DFT results

compound	system	functional	remark	log₁₀[P/(mol m⁻¹ s⁻¹ Pa⁻¹)] (that cell, dilute gas, 200 °C)	log₁₀[P/(mol m⁻¹ s⁻¹ Pa⁻¹)] (that cell, dilute gas, 400 °C)	log₁₀[P/(mol m⁻¹ s⁻¹ Pa⁻¹)] (that cell, dilute gas, 900 °C)
low-density non-crystalline SiO2	one Kr atom, at the bottleneck of one simulation cell, within a ring of 8 Si and 8 O, centered 2.36 Å from the nearest atom of the unperturbed glass, shortest contact Kr···O 2.78 Å	transition-state theory on r2SCAN+rVV10	not checked against measurements; the glass is a bond-switching model; uncertain by an order of magnitude or more; a real film may be far more permeable	-25.2	-21.9	-18.6